Na1 Rb1 (Pm-3m); rSCAN; density of states within about 0.4 eV of the Fermi level 0.591 states/eV per atom
Fe2 Pt1 Ru1 (P4/mmm), silver replacing ruthenium, 1/8 substitution; PBEsol; density of states within about 0.4 eV of the Fermi level 1.014 states/eV per atom; net spin moment of the cell 0.002 μB; largest spin moment on one atom 2.578 μB
Fe5 Ni3 (C222), zinc replacing iron (site 3 of 4), biaxial ε∥ = +2% in (001) ({110} in cubic indices), 10% Zn; PBEsol; density of states within about 0.4 eV of the Fermi level 0.984 states/eV per atom; spin polarisation near the Fermi level -45.03 %; net spin moment of the cell 26.21 μB; largest spin moment on one atom 2.565 μB
rock salt ZrN, neutral zirconium vacancy defect, simulation box of 32 atoms; PBEsol+D3(BJ)-ATM; density of states within about 0.4 eV of the Fermi level 0.312 states/eV per atom
Al3 Au1 La1 (I4mm), neutral gold vacancy defect, simulation box of 25 atoms; PBEsol; density of states within about 0.4 eV of the Fermi level 0.350 states/eV per atom
Co2 Ni1 S4 (I4₁/amd), neutral sulfur vacancy defect, simulation box of 28 atoms; PBE; density of states within about 0.4 eV of the Fermi level 0.638 states/eV per atom
Al11 Ni1 Ti4 (P4mm), neutral aluminum vacancy defect (site 7 of 7), simulation box of 32 atoms; PBE; density of states within about 0.4 eV of the Fermi level 0.598 states/eV per atom; spin polarisation near the Fermi level -0.38 %; largest spin moment on one atom 0.158 μB
S4 W1 Zr1 (P-6m2), neutral tungsten self-interstitial, simulation box of 24 atoms; PBE+D3(BJ); density of states within about 0.4 eV of the Fermi level 0.295 states/eV per atom